Calculations on rhombohedral FeNiLuO4 (R3m) ((0001) in-plane biaxial strain of +3.6%) with r²SCAN yield a net spin moment of 1.00 μB/atom.

With r²SCAN, we obtain for orthorhombic IrCoHfSi2 (Cmme) a net spin moment of 0.09 μB/atom.

With PBE+U, we obtain for tetragonal V2MnRb2O7 (P-42_1m) a net spin moment of 0.42 μB/atom.

With PBE+U, we obtain for GdAu3Al7 (R-3c) a net spin moment of 0.00 μB/atom.

With PBE+U, we obtain for MnNiP2O8 (P21/m) a net spin moment of 0.42 μB/atom.

With GGA-PBE, we obtain for monoclinic FeNi3 (C2/m) ((001) in-plane biaxial strain of +0.5%) a net spin moment of 1.15 μB/atom. Experiment gives unstrained FeNi3 (Cu3Au type, Pm-3m) a saturation moment per atom of 1.2 μB (ordered, approximate).

Calculations on tetragonal Cu3Co3Fe2 (P4mm) ((001) in-plane biaxial strain of +2.4%) with GGA-PBE yield a net spin moment of 1.26 μB/atom.

With GGA-PBEsol, we obtain for tetragonal Ni5PdFeMn (P4/mmm) ((001) in-plane biaxial strain of -2.25%) a net spin moment of 1.17 μB/atom.